When monoclinic LaMgInBi3 (P2_1/m, no. 11) is calculated with r2SCAN+rVV10, the magnitude of the Mg quadrupole coupling constant is 3.29 MHz, the maximum magnesium nuclear quadrupole resonance (NQR) frequency is 0.981 MHz, the electric field gradient Vzz at In is 15.4 ×10²¹ V/m², the quadrupole asymmetry parameter for indium is 0.33, the magnitude of the In quadrupole coupling constant is 287 MHz and the maximum indium nuclear quadrupole resonance (NQR) frequency is 47.5 MHz.